DFT results

| Formula | Symmetry | System | Method | Remark | Result |
|---|---|---|---|---|---|
| TiSi2 | No. 63 | Ni diffusion via vacancies, on the Si site, paired with a V_Si, axes a < c < b | r2SCAN meta-GGA | not checked against measurements; activation energies built on it missed their lab check | migration energy in the (010) plane 1.40 eV; upper bound on the barrier to 3D long-range migration, Em 2.40 eV; highest transition-state energy among the impurity hops, referenced to the ground-state impurity–vacancy complex 1.40 eV |
| diffusion of the pair of substitutional Si and a vacancy on Ni sites along the Σ5 (310)[001] symmetric tilt grain boundary in CsCl-type NiAl | - | - | r2SCAN meta-GGA | not checked against measurements; a path might leave an antisite behind; a lower path may exist | migration energy along [1-30] 3.64 eV |